Simulation summary

- tetragonal Sc<sub>2</sub>TiN<sub>3</sub> (I4/mmm): r2SCAN a-axis length 3.117 Å, cell length c 13.17 Å, volumetric mass density 4.667 g cm⁻³, mean nearest-neighbour (NN) spacing 2.146 Å
- monoclinic MgZn<sub>3</sub>Hg<sub>2</sub>Te<sub>6</sub> (C2): PBEsol harmonic mean of the directional hole effective masses 0.145 m0
- SnTe2 (I4/mcm), on the lattice of PbTe2: LDA+SOC calculated band gap E<sub>g</sub> 0.0 eV
- trigonal Ca<sub>3</sub>Mg<sub>6</sub>Sb<sub>2</sub>PAs<sub>3</sub> (P31m): sX-LDA CBM effective mass 0.33 m0
- hexagonal CsLaTe<sub>2</sub> (P6<sub>3</sub>/mmc), on the lattice of CsEuTe2: HSE06 calculated direct gap E<sub>g</sub>,dir 2.564 eV
- trigonal Sn<sub>5</sub>SiGe<sub>6</sub> (P3m1): MS-B86bl calculated band gap E<sub>g</sub> 0.0 eV
- orthorhombic Y<sub>2</sub>PbSi (Amm2), on the lattice of Y2SiGe: WC electronic density of states near the Fermi level (within about 0.2 eV) 0.451 states/eV per atom, average v<sub>F</sub> 4.874 10⁵ m/s
- triclinic Ta<sub>2</sub>N<sub>2</sub>SO (P-1): PBEsol a-axis length 5.126 Å, unit cell dimension b 5.309 Å, cell length c 5.415 Å, volumetric mass density 10.07 g cm⁻³, mean nearest-neighbour (NN) spacing 2.093 Å
- orthorhombic dichlorodifluoromethane (Fdd2): r2SCAN+D3(BJ) volume 19 Å3/atom
- C14H4Br6N4 (P-1): rVV10 ΔE<sub>f</sub> 0.0 eV/atom
- rhombohedral Fe<sub>2</sub>Pt<sub>3</sub>Ni<sub>2</sub> (R3m): MACE-MPA-0 (machine-learned potential) elastic tensor component C<sub>44</sub> 61.80 GPa, ν (Hill average) 0.341, speed of sound (longitudinal, polycrystalline) 4.686 km/s, isotropic aggregate V<sub>S</sub> 2.301 km/s, θ<sub>D</sub> from elastic constants 322.1 K
- tetragonal KCuBi<sub>2</sub>O<sub>2</sub>S<sub>2</sub> (P-4m2): SG4 harmonic mean of the directional hole effective masses 0.940 m0
- monoclinic Ba<sub>3</sub>SrMn<sub>2</sub>O<sub>6</sub> (C2): r2SCAN ΔE<sub>f</sub> -2.6 eV/atom
- Ta₂WVS₈ (#44): LDA volume 17 Å3/atom
- cubic platinum(II) bromide (Pa-3): LDA volume 21 Å3/atom
- Nb3Fe2Ni (I4/mmm): SevenNet-l3i5 (machine-learned potential) B<sub>0</sub> 175 GPa
- tetragonal Hf<sub>3</sub>Te<sub>2</sub> (I4/mmm): HSE06+D3(BJ) volume 23 Å3/atom
- trigonal W<sub>3</sub>TaS<sub>2</sub>Se<sub>4</sub>Te<sub>2</sub> (P3m1), P3m1 order with 4% unlike pairs: mBEEF electronic density of states near the Fermi level (within about 0.4 eV) 0.240 states/eV per atom
- orthorhombic GdCoPbSi<sub>2</sub> (Aem2), at 2.5 GPa: HSE06 magnetization M 1.4 Bohr magnetons per atom
- trigonal Ti<sub>2</sub>Sn<sub>3</sub>S<sub>4</sub>Se<sub>6</sub> (P3m1), on the lattice of Hf2Sn3S4Se6: HSE06+D3(BJ) calculated band gap E<sub>g</sub> 0.6 eV
- monoclinic ruthenium tetroxide (C2/c): r2SCAN+D3(BJ) median optical transition energy 4.693 eV
- orthorhombic PdNi<sub>2</sub>AuIn<sub>2</sub> (Cmmm): PBEsol volume 17 Å3/atom
- triclinic C<sub>8</sub>H<sub>16</sub>N<sub>2</sub>O<sub>8</sub>S<sub>2</sub> (P-1): OFR2 calculated direct gap E<sub>g</sub>,dir 3.480 eV
- monoclinic Cs<sub>4</sub>CdZnGe<sub>2</sub> (C2/m), -1.5% biaxial strain in the (001) plane: HSE06 calculated direct gap E<sub>g</sub>,dir 0.865 eV